Calculated properties

HSE06 predicts that the (V_Zn + N_O) complex in zincite (ZnO) (charge +1, spin 1, about C1 symmetry, nucleus: Zn with 3 O at 1.93 to 1.96 Å and 1 N at 2.19 Å, 2.19 Å from the atom with the most spin) (remark: the isotropic part lacks core polarization) has a ⁶⁷Zn HFC tensor eigenvalue of least magnitude of 12.9 MHz, a middle ⁶⁷Zn A-tensor principal value (ordered by magnitude) of 13.8 MHz and a principal component of A(⁶⁷Zn) with the largest absolute value of 20.7 MHz.